ScNi4As2 (P42/mnm), (001) surface, 9.3 Å film
functional: HSE
theoretical band gap: 0.00 eV

wurtzite SiGe
functional: r²SCAN
theoretical band gap: 0.66 eV
experiment: Si0.5Ge0.5 (alloy, amorphous): optical gap = 1.43 eV (film, hydrogenated a-Si,Ge:H, about 50 at.% Ge, magnetron sputtered, Tauc plot)

Mg₂C(111) (Fm3̄m, cubic), 15.7 Å film
functional: r²SCAN
theoretical band gap: 1.09 eV

melilite-type Be₂Nd₂SiO₇
functional: HSE
theoretical band gap: 5.14 eV

MnCo4Ni8 (C2/m)
functional: HSE
theoretical band gap: 0.00 eV

AlInGa3P5 (Cm)
functional: r2SCAN+D3(BJ)
theoretical band gap: 1.86 eV

BaPdSeS (P2₁/m, monoclinic)
functional: optPBE-vdW
theoretical band gap: 0.22 eV

SnZnSe₂ (P6₃mc, hexagonal)
functional: HSE06+D3(BJ)
theoretical band gap: 1.10 eV

TaNb4CN4 (I4mm), (110) surface, 6.6 Å film
functional: HSEsol
theoretical band gap: 0.00 eV

VWRu, (100) film, about 8 Å thick
functional: rev-vdW-DF2
theoretical band gap: 0.00 eV

Ta₂TiPt₂Se₁₀ (Cm, monoclinic)
functional: HSE06+D3(BJ)
theoretical band gap: 0.00 eV

Cr₄Ru (I4/m, tetragonal)
functional: HSE12s
theoretical band gap: 0.00 eV

Pd₃Au₂AgSn₆(100) (C2/m, monoclinic), 13.2 Å film
functional: HSE
theoretical band gap: 0.00 eV

Cs₂K₂HgSb₂(112̄0) (R3̄m, rhombohedral), 12.2 Å film
functional: DFT-LDA
theoretical band gap: 0.59 eV

RbMnSe₂ (I4̄m2, tetragonal)
functional: PBEsol+SOC
theoretical band gap: 0.00 eV

Sb₆SSe₃Te₅ (Cm, monoclinic), sheet, 2 layers
functional: r2SCAN+D4
theoretical band gap: 0.58 eV